Calculated properties

We ran PBEsol on Cd-doped wurtzite ZnO with Cd on 8.33% of cation sites ((0001) film, in-plane biaxial strain -2%, a single quasi-random Zn44Cd4O48 configuration) (remark: not checked against measurements; the gap is narrow, which makes responses unsure) and found that its static permittivity perpendicular to c (at fixed strain) is 10.36 and its static permittivity along c (at fixed strain) is 11.02.